ScBi2FeO6 (R3), +1% biaxial strain in the (0001) plane; SevenNet-l3i5 (machine-learned potential); energy relative to the unstrained cell 2.168 meV/atom; mean in-plane stress, positive in tension 2.561 GPa
Ba2InSbSe5 (Cmc21), +1.5% strain applied along the [001] axis; SevenNet-0+D3(BJ) (machine-learned potential); energy relative to the unstrained cell 0.551 meV/atom; uniaxial stress, positive in tension 0.389 GPa
BiGe2SbTe5 (R3m), sheared by +1.5% between the [11-20] and [0001] axes; rev-vdW-DF2; energy relative to the unstrained cell 0.293 meV/atom; shear stress 0.206 GPa
MgO3Zn2 (Cc), -4.5% axial strain along [001] at fixed cross-section; rigid-ion Morse (force field); energy relative to the unstrained cell 13.55 meV/atom; uniaxial stress, positive in tension -8.318 GPa